DFT results

We ran r²SCAN on an In atom (neighbours O at 2.08, 2.09, 2.14, 2.25, 2.30 and 2.47 Å; nearest metal Zn at 3.19 Å; 5.2 Å from the defect) at an O vacancy (charge +1; the missing O was bonded to 2 In, 1 Ga and 1 Zn; nearest metals Ga at 1.7 Å, In at 2.4 Å, Zn at 2.6 Å, In at 2.8 Å and Zn at 3.2 Å) in InGaZnO$_4$ with an amorphous structure (remark: a learned potential made the glass; this form is never the stable one in HSE06) and found that its s-like net spin within the atom's PAW radius is 0.002 electrons, its p-orbital spin population in the atom's PAW sphere is 0.001 electrons and its local d spin magnetization in the PAW sphere is 0.000 electrons.